{"compound": "C2H7N3O2", "space_group": "P-1", "system": "at 2 GPa", "method": "HISS", "calculated bandgap [eV]": 5.55}
{"compound": "Sr-Au-Sn compound SrAu4Sn", "space_group": "F-43m, No. 216", "method": "LDA", "calculated bandgap [eV]": 0.00}
{"compound": "yttrium arsenide Y4As3", "space_group": "R-3m, No. 166", "system": "pressurized to 4 GPa", "method": "r2SCAN", "calculated bandgap [eV]": 0.00}
{"compound": "Pd-Al compound PdAl6", "space_group": "P4/mmm, No. 123", "method": "HSE06", "calculated bandgap [eV]": 0.00}
{"compound": "Te", "space_group": "C2/c", "method": "PBEsol+D3", "remark": "doubtful: the gap is so narrow that the bands may be crossed or inverted", "calculated bandgap [eV]": 0.02, "measured": "Te (trigonal): band gap 0.33 eV (thermal gap)"}
{"compound": "Mg-La-Al compound Mg4LaAl3", "space_group": "P4/mmm, No. 123", "system": "(100)-plane biaxial strain: -3%, cell clamped out of plane", "method": "revTPSS", "calculated bandgap [eV]": 0.00}
{"compound": "ordered Mg0.125Cd0.5Zn0.375Te", "space_group": "P3m1, No. 156", "method": "SCAN", "calculated bandgap [eV]": 1.01}
{"compound": "GeMg4O5", "space_group": "I4/mmm", "system": "on the lattice of CdMg4O5", "method": "mTASK", "remark": "doubtful: so small a gap may close between the k-points", "calculated bandgap [eV]": 0.03}
{"compound": "Al2 Co1 Cu1 Rh2 Ti2", "space_group": "P-4m2, No. 115", "method": "PBEsol", "calculated bandgap [eV]": 0.00}
{"compound": "AgSbS16F6", "space_group": "C2/c", "system": "at 0.5 GPa", "method": "HSE06+D3(BJ)", "calculated bandgap [eV]": 3.65}
{"compound": "MgInGaSiO6", "space_group": "R3", "method": "HSE12s", "calculated bandgap [eV]": 5.18}
{"compound": "lead manganese cadmium fluoride PbMnCdF6", "space_group": "P312, No. 149", "method": "TPSSh", "calculated bandgap [eV]": 3.01}
{"compound": "Mn-Co-Pt compound Mn2Co5Pt", "space_group": "P4mm, No. 99", "system": "(110) biaxial strain, ε = +3%", "method": "r2SCAN", "calculated bandgap [eV]": 0.00}
{"compound": "C24H28N2O4", "space_group": "C2/c, No. 15", "system": "pressurized to 2 GPa", "method": "SCC-DFTB+LJ (tight binding)", "calculated bandgap [eV]": 1.95}
{"compound": "Hg6 S1 Te5", "space_group": "P3m1, No. 156", "method": "HSE06", "calculated bandgap [eV]": 0.00}
{"compound": "ordered InSbS1.5Te1.5", "space_group": "P2/m, No. 10", "method": "HSE06+D3(BJ)", "calculated bandgap [eV]": 0.00}